Computed values

Calculations on Cl on O's site in amorphous Ga-Zn oxide (Ga:Zn = 1:5) with DD-PBE0 (remark: a learned potential made the glass; not checked against measurements) yield a standard deviation σ of the site-resolved reaction energies for filling oxygen vacancies of charge +2 from ½Cl2 to give defects of charge +1 with the Fermi level at the bottom of the conduction band of 0.72 eV.